DFT results

[r2SCAN+rVV10 shifted to the HSE06 gap] C₁₃H₁₅N₃O₈ [P1̄]: photon energy at which the direct absorption coefficient reaches 1 μm⁻¹ = 4.33 eV, calculated onset energy in excess of the band gap Eg = 0.09 eV, photon energy at which the direct absorption coefficient reaches 10 μm⁻¹ = 4.93 eV, α_dir(589 nm) = 0.00 per μm, ideal solar cell efficiency for a 0.5 μm thick absorber with direct absorption only = 0.0 %